First-principles data

PBE+U gives ScMn5Fe2O12 (C2/m) a heat of formation of -2.04 eV atom⁻¹.
LDA gives Ga4Al2Sb2PN3 (Pm) (remark: doubtful: it includes the strain energy of another functional's geometry) a heat of formation of -0.34 eV atom⁻¹.
LDA predicts that NbWMo2Ge8 (Pmmm) (remark: doubtful: it includes the strain energy of another functional's geometry) has a heat of formation of -0.22 eV atom⁻¹.
PBE+U gives RbCoMnF6 (C2/m) a heat of formation of -2.75 eV atom⁻¹.
PW91 predicts that La2TiScO6 (P4/mmm) (remark: doubtful: it includes the strain energy of another functional's geometry) has a heat of formation of -3.50 eV atom⁻¹.
r2SCAN gives ordered Ge0.3Si0.7 (R3m) a heat of formation of 0.01 eV atom⁻¹.
rVV10 gives MoReS4 (P-6m2) a heat of formation of -0.65 eV atom⁻¹.
r²SCAN+rVV10 gives ReSSe (P-6m2) (remark: doubtful: it includes the strain energy of another functional's geometry) a heat of formation of -0.24 eV atom⁻¹.
SevenNet-0 (machine-learned potential) predicts that TaZrW2 (P2/m) has a heat of formation of 0.04 eV atom⁻¹.
MACE-MPA-0 (machine-learned potential) gives W3Mn3Pt2 (P-6m2) a heat of formation of -0.06 eV atom⁻¹.
r2SCAN gives Au2In (I4/mmm) a heat of formation of -0.18 eV atom⁻¹.
LAK gives ordered Mg0.375Zn0.625Te (Pm) (remark: doubtful: it includes the strain energy of another functional's geometry) a heat of formation of -0.72 eV atom⁻¹.
rVV10 gives NbSi2C3 (P3m1) a heat of formation of 0.48 eV atom⁻¹.
WC gives PtGeSTe (R3m) a heat of formation of -0.12 eV atom⁻¹.
PBE+D3(BJ) gives ordered ZrS1.5Se0.5 (P3m1) a heat of formation of -1.61 eV atom⁻¹.
r2SCAN gives Co3Au3Al2 (Fmmm) (remark: doubtful: it includes the strain energy of another functional's geometry) a heat of formation of -0.09 eV atom⁻¹.